Computed values

At the PET-OMAD-S (machine-learned potential) level, Ti5V2C2N5 (R3m) (-3% biaxial strain in the (0001) plane) shows a total energy per atom referenced to zero strain of 26.46 meV atom⁻¹ and an avg. in-plane stress (+ = tension) of -15.90 GPa.
According to DFT (PBE), a sheet of GeS (on the lattice of GeSe) has an electron affinity χ of 3.7 eV.
At the DFT (PBEsol) level, KZnLaH6 (P3m1) shows a cell parameter a of 5.175 angstrom, a c-axis length of 4.189 angstrom, a mass per unit volume of 4.263 g/cm3, an average distance from each atom to its closest neighbor of 1.963 angstrom, a minimum distance from H to its nearest neighbors of 1.786 angstrom and a distance from H to its farthest first-shell neighbor of 1.840 angstrom.
At the GW (G0W0@PBE) level, HfSiO4 (F-43m) shows a calculated minimum direct band gap of 7.082 eV.
According to r2SCAN meta-GGA, trigonal AlAgTi (P3m1) has a formation enthalpy of 0.0 eV atom⁻¹.
According to DFT (PBEsol), orthorhombic Zr2InTlO6 (Amm2) has a mass per unit volume of 6.904 g/cm3, an average distance from each atom to its closest neighbor of 2.104 angstrom, a cell parameter a of 8.145 angstrom, a b-axis lattice constant of 5.800 angstrom, a c-axis length of 6.086 angstrom and a mean distance between the indium site and the 5 closest atoms of 2.212 angstrom.
According to PBE+D3(BJ), trigonal Cd2AsCl (P3m1) (remark: doubtful: the k-mesh, or the interpolation on it, may be too coarse) has an elastic stiffness coefficient c11 of 52.96 GPa and an elastic stiffness coefficient c12 of 53.14 GPa.
According to DFT (PBE), a two-dimensional crystal of ordered GaSe0.5S0.5 (ε = +2% along the shortest lattice translation, zero transverse strain) has an average distance from each atom to its closest neighbor of 2.439 angstrom, a distance between the outermost atomic planes of 4.715 angstrom, a minimum distance from Se to its nearest neighbors of 2.480 angstrom and a distance from Se to its farthest first-shell neighbor of 2.490 angstrom.
At the DFT (PBEsol) level, a two-dimensional crystal of Sb2Ge3O9 (+0.5% in-plane uniaxial strain perpendicular to the shortest lattice vector) shows an ionization potential of 6.4 eV.
At the DFT (PBEsol) level, MoCo (P-6m2) shows an electronic density of states near the Fermi level (within about 0.2 eV) of 1.097 states/eV per atom, an average band velocity magnitude at EF of 3.593 10⁵ m/s, a degree of spin polarisation around EF of -11.14 % and a largest local spin magnetic moment μ_spin of 0.450 μ_B.
According to DFT (PBEsol), orthorhombic NiPtCo3Fe5 (Amm2) (under biaxial strain of +2% in the (001) plane, other dimensions fixed) has a calculated energy band gap of 0.0 eV.
At the HSE06 hybrid DFT level, a two-dimensional crystal of chromium oxybromide (CrOBr) (in the CrOCl lattice) shows an electron affinity χ of 3.8 eV.